Computed values

Calculations on the (100) surface of Ba2Y2Bi2S (space group I4/mmm) (12.9 Å film) with r²SCAN+SOC (remark: doubtful: it includes the strain energy of another functional's geometry) yield an E_surf of 0.6 J m⁻².

Calculations on S4SnTi(110) surface (space group No. 74) (film thickness 10.0 Å) with WC (remark: doubtful: it includes the strain energy of another functional's geometry) yield an E_surf of 0.3 J m⁻².

With PBEsol, we obtain for BiIn3Se(100) surface (space group No. 11) (film thickness 13.0 Å) an E_surf of 0.4 J m⁻².

With BLYP, we obtain for the (100) surface of Pt2Ni5Ga2 (space group C2/m) (10.5 Å film) (remark: doubtful: it includes the strain energy of another functional's geometry) an E_surf of 1.1 J m⁻².

With r²SCAN, we obtain for iridium monoboride(11-20) surface (space group No. 187) (film thickness 10.6 Å) an E_surf of 2.3 J m⁻².

With SOGGA, we obtain for Au4RhY5(101) surface (space group No. 123) (film thickness 10.3 Å) (remark: doubtful: it includes the strain energy of another functional's geometry) an E_surf of 1.4 J m⁻².

With PBEsol, we obtain for K2O5S2(010) surface (space group No. 11) (film thickness 9.2 Å) an E_surf of 0.3 J m⁻².

With PBEsol, we obtain for the (10-10) surface of YPt2Sn (space group P63/mmc) (7.8 Å film) an E_surf of 1.8 J m⁻².

With r²SCAN, we obtain for Au3Pd2Sn2(100) surface (space group No. 12) (film thickness 9.2 Å) an E_surf of 0.9 J m⁻².

With non-SCC DFTB (tight binding), we obtain for N2Si(110) surface (space group No. 205) (film thickness 6.3 Å) an E_surf of -0.5 J m⁻².

Calculations on AlPd6Sn2(10-10) surface (space group No. 189) (film thickness 12.1 Å) with SevenNet-0 (machine-learned potential) yield an E_surf of 1.0 J m⁻².

Calculations on CuTi4Zn(110) surface (space group No. 123) (film thickness 10.3 Å) with LDA (remark: doubtful: it includes the strain energy of another functional's geometry) yield an E_surf of 2.2 J m⁻².

Calculations on lithium peroxide(11-20) surface (space group No. 187) (film thickness 7.8 Å) with r²SCAN+D4 yield an E_surf of 1.2 J m⁻².

Calculations on AgKSe(100) surface (space group No. 129) (film thickness 8.9 Å) with PBEsol+D3(BJ) (remark: doubtful: it includes the strain energy of another functional's geometry) yield an E_surf of 0.7 J m⁻².

With HSE06, we obtain for the (110) surface of RhNiCuZn (space group F-43m) (6.1 Å film) (remark: doubtful: it includes the strain energy of another functional's geometry) an E_surf of 1.1 J m⁻².

Calculations on Fe2NiPt3(110) surface (space group No. 123) (film thickness 3.8 Å) with EAM (force field) yield an E_surf of 2.7 J m⁻².